CoSi2 in Fm-3m, 0.2 at.% excess Co / r2SCAN + dilute-defect thermodynamics (remark: this method missed its lab check on diffusion in compounds) / effective activation energy for Co vacancy-mediated diffusion at 300 °C (formation + migration): 4.05 eV / effective activation energy for Si vacancy-mediated diffusion at 300 °C (formation + migration): 4.02 eV / effective activation energy for diffusion via the Si antisite-vacancy pair at 300 °C (formation + migration): 5.30 eV / effective diffusion activation energy at 300 °C, divacancy mechanism, including formation and migration terms: 4.32 eV / Arrhenius activation energy of diffusion by Co interstitials at 300 °C, including defect formation and migration: 2.65 eV / Arrhenius activation energy of diffusion by Si interstitials at 300 °C, including defect formation and migration: 4.65 eV